Computed values

In6Se3S2 (C2/m), neutral S interstitial, 33-atom cell / MS0 / average DOS within approximately ±0.4 eV of the Fermi level 0.251 states/eV per atom
Rh4NiZnIn2 (P4/mmm), Sn substituting for In (site 2 of 2), 25% Sn / HISS / average DOS within approximately ±0.4 eV of the Fermi level 0.189 states/eV per atom / spin polarisation in the vicinity of the Fermi level -22.01 % / total spin magnetic moment of the cell 4.183 μB / largest single-site spin moment (m_max) 1.473 μB
Al23GaHf9Sc3 (Cm) / r²SCAN+SOC / average DOS within approximately ±0.4 eV of the Fermi level 0.329 states/eV per atom
Pt6VW (P-6m2) / HISS / average DOS within approximately ±0.4 eV of the Fermi level 0.371 states/eV per atom
In7Ni3 (Im-3m), lead dopant on an indium site (Pb(In)) (4-fold site), 1/28 substitution / optB88-vdW / average DOS within approximately ±0.4 eV of the Fermi level 0.285 states/eV per atom
BaIrRhSn2 (I-4m2), cesium dopant on a barium site (Cs(Ba)), 1/5 substitution / r2SCAN / average DOS within approximately ±0.4 eV of the Fermi level 0.355 states/eV per atom
Mo4N5W (P-6m2) / HSE06 / average DOS within approximately ±0.4 eV of the Fermi level 0.470 states/eV per atom
SeTe3Zr4 (Pm) / PBEsol / average DOS within approximately ±0.4 eV of the Fermi level 0.464 states/eV per atom / Hill-averaged shear modulus G_H 49.79 GPa / Hill Young's modulus E_H 128.5 GPa / maximum phonon frequency at Γ (simulation cell) 226.7 cm^-1 / Hill-averaged Poisson ratio 0.291 / aggregate compressional wave velocity V_P 4.736 km s⁻¹
NbOSc3 (R-3m), bismuth dopant on a niobium site (Bi(Nb)), 1/7 substitution / BEEF-vdW / average DOS within approximately ±0.4 eV of the Fermi level 0.901 states/eV per atom
SrLa2Ag (P4mm), Ba substituting for Sr, 1 in 8 / PBEsol / average DOS within approximately ±0.4 eV of the Fermi level 1.177 states/eV per atom
1T-HfTe2, neutral missing hafnium atom (v(Hf)), 27-atom host supercell / rev-vdW-DF2 / average DOS within approximately ±0.4 eV of the Fermi level 0.398 states/eV per atom
orthorhombic PtSi, rhodium dopant on a platinum site (Rh(Pt)), 12.5% Rh-doped / rev-vdW-DF2 / average DOS within approximately ±0.4 eV of the Fermi level 0.236 states/eV per atom
AuLa2Ni2 (Cmmm), barium dopant on a lanthanum site (Ba(La)), 8.33% Ba-doped / WC / average DOS within approximately ±0.4 eV of the Fermi level 0.778 states/eV per atom
Al2FeHf2Ir2Mn (P-4m2), vanadium dopant on a manganese site, 1/4 substitution / GAM / average DOS within approximately ±0.4 eV of the Fermi level 0.857 states/eV per atom / spin polarisation in the vicinity of the Fermi level -30.17 % / total spin magnetic moment of the cell 18.19 μB / largest single-site spin moment (m_max) 3.658 μB
H3Np (P-3m1), yttrium dopant on a neptunium site (Y(Np)), 1/12 substitution / LDA / average DOS within approximately ±0.4 eV of the Fermi level 1.199 states/eV per atom / spin polarisation in the vicinity of the Fermi level 8.22 % / total spin magnetic moment of the cell 3.755 μB / largest single-site spin moment (m_max) 2.744 μB
Al3BaMg9 (P-1) / PBEsol / average DOS within approximately ±0.4 eV of the Fermi level 0.411 states/eV per atom
Sc6SeTe2 (C2/m) / rev-vdW-DF2 / average DOS within approximately ±0.4 eV of the Fermi level 0.913 states/eV per atom
Ti5Si3N (P63/mcm), neutral Ti vacancy (17-fold site), 36-atom cell / PBEsol / average DOS within approximately ±0.4 eV of the Fermi level 0.579 states/eV per atom
As2TiZr (R3m), neutral arsenic-on-zirconium antisite (As(Zr)), 28-atom host supercell / HSE06 / average DOS within approximately ±0.4 eV of the Fermi level 0.243 states/eV per atom
CMoNTi (P-3m1), neutral missing titanium atom (v(Ti)) (next to 6 C), 32-atom host supercell / r2SCAN / average DOS within approximately ±0.4 eV of the Fermi level 0.335 states/eV per atom
AlB2 (P6/mmm) / r²SCAN+SOC / average DOS within approximately ±0.4 eV of the Fermi level 0.100 states/eV per atom
N3TaW2 (P3m1), neutral missing nitrogen atom (v(N)) (site 4 of 6), 48-atom host supercell / HSE06 / average DOS within approximately ±0.4 eV of the Fermi level 0.409 states/eV per atom
SiZr2 (I4/mcm), lead dopant on a silicon site (Pb(Si)), 1/8 substitution / HSE06 / average DOS within approximately ±0.4 eV of the Fermi level 0.392 states/eV per atom
Au4MgYZn2 (R-3m) / r2SCAN / average DOS within approximately ±0.4 eV of the Fermi level 0.352 states/eV per atom